First-principles data

* WMn4Al (F-43m): MACE-MPA-0 (machine-learned potential) atomic volume 12.3 Å³/atom
* TiNi3Ge2 (P6_3/mmc), uniaxial [0001] strain of -2.4%, laterally clamped: SevenNet-0 (machine-learned potential) energy relative to the unstrained structure 4.901 meV atom⁻¹, uniaxial stress (tension positive) -5.300 GPa
* BaPtTeS6 (P312): DFT-PBEsol atomic volume 25.8 Å³/atom
* Pb6STe5 (C2/m), +2% equibiaxial strain in (010), other strain components zero: DFT-PBEsol energy relative to the unstrained structure 7.919 meV atom⁻¹, average in-plane stress (tensile positive) 1.990 GPa
* Sr2ZnH6 (P-3m1): DFT-r2SCAN enthalpy of formation -0.44 eV atom⁻¹
* CaLaIrZn (Amm2): DFT-r2SCAN longest Ca bond length in the first coordination shell 3.235 angstrom
* Rh2Co (C2/m), +0.75% strain applied along the [010] axis: DFT-PBEsol (remark: doubtful) net magnetic moment μ 0.81 μ_B/atom
* Ca3LaPd4 (P4/mmm): DFT-PBEsol unit cell dimension a 3.537 angstrom, lattice constant c 13.87 angstrom, ρ_calc 6.554 g/cm^3, mean nearest-neighbour distance 3.028 angstrom